Computed values

* trigonal C2HfSi (P3m1), (11-20) slab, t_film = 6.6 Å: GGA-PBEsol mean distance to the nearest neighbour 1.928 Å, distance between the film's outermost nuclei 5.335 Å, shortest distance between two atoms 1.785 Å
* TiSnS4 (Imma), (110) surface, 12.5 Å film: GGA-PBEsol mean distance to the nearest neighbour 2.396 Å, distance between the film's outermost nuclei 10.78 Å, shortest distance between two atoms 2.284 Å
* hexagonal hafnium monosilicide (HfSi) (P63/mmc), (10-10) slab, t_film = 6.5 Å: GGA-PBE mean distance to the nearest neighbour 2.663 Å, distance between the film's outermost nuclei 5.103 Å, shortest distance between two atoms 2.660 Å
* trigonal CoLuSeTe (P3m1), (11-20) slab, t_film = 7.5 Å: DFT-LDA mean distance to the nearest neighbour 2.454 Å, distance between the film's outermost nuclei 5.987 Å, shortest distance between two atoms 2.261 Å
* hexagonal La2NiSi3 (P-6m2), (11-20) slab, t_film = 8.1 Å: DFT-LDA mean distance to the nearest neighbour 2.510 Å, distance between the film's outermost nuclei 6.229 Å, shortest distance between two atoms 2.244 Å
* L10 CoPt (P4/mmm), (110) surface, 9.4 Å film: GGA-PBEsol mean distance to the nearest neighbour 2.568 Å, distance between the film's outermost nuclei 7.476 Å, shortest distance between two atoms 2.547 Å
* AgAl3 (C2/m), (100) surface, 4.8 Å film: GGA-PBE mean distance to the nearest neighbour 2.783 Å, distance between the film's outermost nuclei 2.594 Å, shortest distance between two atoms 2.780 Å
* monoclinic ordered W0.8Mo0.2 (C2/m), (110) slab, t_film = 12.7 Å: GGA-PBE mean distance to the nearest neighbour 2.660 Å, distance between the film's outermost nuclei 11.54 Å, shortest distance between two atoms 2.559 Å
* monoclinic magnesium metasilicate (MgSiO3) (C2/m), (100) slab, t_film = 15.6 Å: GGA-PBE mean distance to the nearest neighbour 1.786 Å, distance between the film's outermost nuclei 14.51 Å, shortest distance between two atoms 1.629 Å
* rhombohedral GeHg2Li4Mg (R3m), (11-20) slab, t_film = 11.4 Å: GGA-PBEsol mean distance to the nearest neighbour 2.704 Å, distance between the film's outermost nuclei 9.450 Å, shortest distance between two atoms 2.603 Å
* B1 aluminium nitride, (110) slab, t_film = 7.2 Å: GGA-PBE mean distance to the nearest neighbour 1.970 Å, distance between the film's outermost nuclei 5.684 Å, shortest distance between two atoms 1.949 Å
* C14 Mn2Ta, (10-10) slab, t_film = 12.3 Å: GGA-PBEsol (remark: doubtful) mean distance to the nearest neighbour 2.408 Å, distance between the film's outermost nuclei 10.72 Å, shortest distance between two atoms 2.147 Å
* CdI2-type hafnium(IV) sulfide, sheet, 5-layer stack: PBE+D3(BJ) mean distance to the nearest neighbour 2.543 Å, height between the outermost atoms 25.95 Å, mean spacing of the layers 5.756 Å
* hexagonal zinc telluride (P63mc), (11-20) slab, t_film = 6.4 Å: GGA-PBEsol mean distance to the nearest neighbour 2.578 Å, distance between the film's outermost nuclei 4.612 Å, shortest distance between two atoms 2.558 Å
* trigonal Co2PdSi6 (P-3m1), (10-10) slab, t_film = 9.8 Å: r²SCAN mean distance to the nearest neighbour 2.281 Å, distance between the film's outermost nuclei 8.761 Å, shortest distance between two atoms 2.209 Å
* α-quartz silicon(IV) oxide (P3121), (0001) slab, t_film = 7.3 Å: GGA-PBEsol mean distance to the nearest neighbour 1.588 Å, distance between the film's outermost nuclei 6.442 Å, shortest distance between two atoms 1.524 Å
* L11 CuNi, (10-10) slab, t_film = 3.6 Å: GGA-PBEsol mean distance to the nearest neighbour 2.383 Å, distance between the film's outermost nuclei 2.518 Å, shortest distance between two atoms 2.317 Å
* CoNiGeSi (P21), (100) surface, 13.5 Å film: GGA-PBEsol mean distance to the nearest neighbour 2.321 Å, distance between the film's outermost nuclei 12.36 Å, shortest distance between two atoms 2.265 Å
* trigonal tantalum heminitride (Ta2N) (P-3m1), (10-10) slab, t_film = 5.4 Å: GGA-PBE mean distance to the nearest neighbour 2.099 Å, distance between the film's outermost nuclei 3.944 Å, shortest distance between two atoms 2.063 Å
* orthorhombic molybdenum tetraboride (MoB4) (Immm), (110) slab, t_film = 12.6 Å: GGA-PBEsol mean distance to the nearest neighbour 1.835 Å, distance between the film's outermost nuclei 10.70 Å, shortest distance between two atoms 1.675 Å
* rhombohedral Br2GeLa2 (R-3m), sheet, 2-layer stack: r2SCAN+D3(BJ) mean distance to the nearest neighbour 3.076 Å, height between the outermost atoms 16.94 Å, mean spacing of the layers 9.979 Å
* hexagonal niobium monophosphide (NbP) (P-6m2), (11-20) slab, t_film = 9.9 Å: r²SCAN mean distance to the nearest neighbour 2.497 Å, distance between the film's outermost nuclei 8.316 Å, shortest distance between two atoms 2.444 Å
* orthorhombic AgS3Ta (Cmcm), (110) slab, t_film = 6.5 Å: r²SCAN mean distance to the nearest neighbour 2.409 Å, distance between the film's outermost nuclei 6.052 Å, shortest distance between two atoms 2.275 Å
* monoclinic AgBi2BrS3 (P21/m), (010) slab, t_film = 8.0 Å: GGA-PBEsol mean distance to the nearest neighbour 2.555 Å, distance between the film's outermost nuclei 6.795 Å, shortest distance between two atoms 2.377 Å